Simulation summary

Ir(111), with a quarter layer of O in fcc hollows (2×2), Si atom (bonded to 2 H and 2 I, and to O of the surface) of intact adsorbed SiH2I2, coverage 0.98 per nm²; r²SCAN+rVV10 (remark: at best metastable, as a reacted form is lower); r(Si-H): 1.48 Å; minimum Si–I bond length: 2.59 Å; Si-I bond length (max): 2.67 Å; adsorbate–substrate bond distance d(Si–O): 1.81 Å; z coordinate relative to the highest non-hydrogen atom of the slab without adsorbate: 2.0 Å
aqueous SiF3-OSi(OH)2F + HF2⁻ reaction (Si–O cleavage, SiO2 cluster model), 3 additional explicit water molecules, 1 M etchant, associative mechanism; LC-ωPBE-D3(BJ)/SMD//B3LYP-D4 (remark: this method missed its lab check); Gibbs free energy of the reactant complex relative to the separated reactants at 25 °C: 3.6 kJ/mol; first transition-state free energy with respect to infinitely separated reactants (silicon–fluorine bond formation and hydrogen transfer, 25 °C): 12.2 kJ/mol; Gibbs free energy of the first intermediate (adduct) relative to the separated reactants at 25 °C: -33.9 kJ/mol; ΔG(separated reactants → TS2) for Si–F bond formation with transfer of H at 25 °C: -8.3 kJ/mol; G(INT2, adduct) − G(separated reactants) at 25 °C: -37.3 kJ/mol; Gibbs free energy change for forming the third intermediate (adduct) from the isolated reactants at 25 °C: -43.9 kJ/mol
monoclinic zirconia, V_O-H_i pair, charge -1, at a 4-fold site of O, C1 symmetry, atom: the defect's H, with 3 Zr and 2 O as neighbours; r²SCAN (remark: the structure may be metastable in r2SCAN); single-atom spring constant k_max along the stiffest direction with all other atoms clamped: 7.65 eV/Å²; middle eigenvalue of the on-site force-constant matrix with all other atoms held fixed: 4.13 eV/Å²; lowest eigenvalue of the single-atom Hessian (all other atoms frozen): 1.35 eV/Å²; H − D isotopic difference in harmonic zero-point vibrational energy (ZPVE): 55 meV
fluorinated monoclinic HfO2(001), with 7.6 bridging F per nm², recoil ejection of F from the surface, kick along the outward normal to the F atom, which has 2 F-Hf bonds to the surface and is outermost, 1.06 nm² cell at 0 K; r²SCAN molecular dynamics (remark: not checked against measurements; the fragment may still share charge with the slab where its flight was stopped; from the kinematics of one elastic head-on hit from behind, so not a sputtering threshold); minimum incident He ion energy to reach the recoil threshold: 14.4 eV; minimum incident Ne ion energy to reach the recoil threshold: 8.30 eV; minimum incident Ar ion energy to reach the recoil threshold: 9.49 eV; minimum incident Kr ion energy to reach the recoil threshold: 13.8 eV; minimum incident Xe ion energy to reach the recoil threshold: 18.8 eV; threshold electron energy for knock-on ejection: 67.3 keV
Cu(110) surface carrying 16.7 adsorbed fluorine atoms per nm², with no termination before adsorption, 0.72 nm² slab cell; r²SCAN+rVV10 (remark: a rebuilt layer, which a real surface needn't reach); average Bader charge before modification on lifted surface Cu bonded to 5 added F: 0.00 e; average Bader charge after modification on lifted surface Cu bonded to 5 added F: 1.39 e; ⟨d_Cu–Cu⟩ of intact back bonds prior to surface modification (lifted surface Cu bearing 5 added F): 2.518 Å; post-modification mean bond distance of intact back bonds to Cu for lifted surface Cu coordinated by 5 added F: 3.069 Å
gaseous SnMeCl2⁻, singlet, anion of: dichloro(methyl)tin; ωB97X-D3(BJ); zero-point energy: 1.010 eV; ω_min (harmonic): 97 1/cm; highest harmonic frequency ω_max: 3148 1/cm
Ta in Im-3m, in biaxial tension in (110), equal strains in the plane, free along its normal; r²SCAN (remark: past the first instability in r2SCAN); true stress averaged over the two in-plane directions at ε_biax = 8%: 13.1 GPa; true stress averaged over the two in-plane directions at ε_biax = 10%: 15.0 GPa; true stress averaged over the two in-plane directions at ε_biax = 12%: 15.9 GPa; true stress averaged over the two in-plane directions at ε_biax = 14%: 15.3 GPa
an isolated pair of neutral Zr and Xe atoms, lowest electronic state found, relative to the separate atoms; scalar-relativistic LDA (remark: not checked against measurements); pair interaction energy at an interatomic distance of 1.4 Å: 62.14 eV; pair interaction energy at an interatomic distance of 1.5 Å: 42.78 eV; pair interaction energy at an interatomic distance of 1.6 Å: 29.51 eV; pair interaction energy at an interatomic distance of 1.8 Å: 14.00 eV; pair interaction energy at an interatomic distance of 2 Å: 6.263 eV; pair interaction energy at an interatomic distance of 2.2 Å: 2.568 eV
amorphous InGaZnO4 with 6.9 OH per nm², reaction [C6H6N]* + MoO2Cl2 → Cl* + [C6H6N]MoO2Cl at a full inhibitor layer of aniline (bound by aniline + OH* → C6H6N* + H2O; 4.3 per nm²), less one molecule per cell,, 1.16 nm² cell, gas at 10 Pa; transition-state theory on r²SCAN+rVV10 (remark: not checked against measurements; an unconfirmed saddle; in the adsorbed product the ligand only bridges to the surface; one patch of a glass that a learned potential made; the slab has a lower form; with estimated vibrations); log10 of the net turnover frequency in s⁻¹ at 250 °C, neglecting competing reactions: -2.5; log10 of the net turnover frequency in s⁻¹ at 400 °C, neglecting competing reactions: -0.8; log10 of the net turnover frequency in s⁻¹ at 550 °C, neglecting competing reactions: 0.2
amorphous SiO2 slab terminated with OH at an areal density of 4.1 nm⁻², etch step (*O)SiF3 + CF4(g) → *OCF3 + SiF4(g) (CF4 breaking the last Si-O back bond; once the site has reacted with 2 HF), at the Si atom initially coordinated to three F at 1.56, 1.57 and 1.57 Å and one O at 1.60 Å, breaking the 1.60 Å bond, 1.45 nm² supercell; HSE06-D3(BJ)//r²SCAN+rVV10 (remark: one patch of a glass that a learned potential made; one site of one small amorphous model; the surface is metastable, as it has a lower form); calculated thin-slab bandgap (before the etch step, surface states included): 7.52 eV; position of the slab's highest filled level prior to reaction, with the vacuum level set to zero: -9.15 eV; vacuum-referenced lowest unoccupied eigenvalue of the slab prior to the step: -1.62 eV; calculated E_g of the thin slab at the TS, surface states included: 3.58 eV; calculated E_LUMO − E_HOMO of the reacted thin slab (surface states counted, any gas product removed): 7.54 eV; slab HOMO energy vs. vacuum after reaction, with any gas-phase product removed: -9.29 eV
amorphous mixed oxide of indium, gallium and zinc in the atomic proportions 2:3:1, Ga atom (neighbours O at 1.85, 1.86 and 1.86 Å; H at 1.61 Å; nearest metal Ga at 3.08 Å; 1.61 Å from the defect) at an O vacancy holding one H (charge +1; as H on metal; the missing O was bonded to 1 In, 2 Ga and 1 Zn; nearest metals Ga at 2.0 Å, Ga at 2.2 Å, Zn at 2.2 Å, In at 2.6 Å and Ga at 2.9 Å); LAK ΔSCF on r²SCAN geometries (remark: not checked against measurements; a learned potential made the glass; includes a lasting rearrangement of the glass; without the cell's charged background, about 0.2 eV higher per unit of positive charge); Ga 2p core-level shift (CLS) from the mean Ga binding energy in the pristine film: 0.13 eV
the gas-phase dissociative electron attachment e⁻ + AlMe2(SH) → AlMe(SH)⁻ + CH3; ωB97M-V//ωB97X-D3(BJ) (remark: not checked against measurements); thermodynamic energy threshold E_thr at 0 K: 2.12 eV